DFT results

1. layer of F adatoms on Al/Ni-terminated NiAl(110), 5.7 F atoms/nm²: rev-vdW-DF2 (remark: this method missed its lab check on pure metals) mean adsorption energy per F atom (F taken from gaseous HF minus ½ H2, negative if exothermic) -1.11 eV
2. F-atom adlayer on PtSi(011) (Si-terminated), axes b < a < c, 5.1 F atoms/nm²: rev-vdW-DF2 (remark: this method missed its lab check on pure metals) mean adsorption energy per F atom (F taken from gaseous HF minus ½ H2, negative if exothermic) -1.81 eV
3. layer of F adatoms on Si/Ti-terminated Ti$_{5}$Si$_{3}$(0001), 4.2 F atoms/nm²: RPBE on rescaled rev-vdW-DF2 geometries (remark: the same calculation in rev-vdW-DF2 missed its lab check on pure metals) mean adsorption energy per F atom (F taken from gaseous HF minus ½ H2, negative if exothermic) -1.79 eV
4. layer of atomic fluorine on the (111) surface of copper, 5.9 F atoms/nm²: BEEF-vdW on rescaled rev-vdW-DF2 geometries (remark: the same calculation in rev-vdW-DF2 missed its lab check on pure metals) mean adsorption energy per F atom (F taken from gaseous HF minus ½ H2, negative if exothermic) -0.24 eV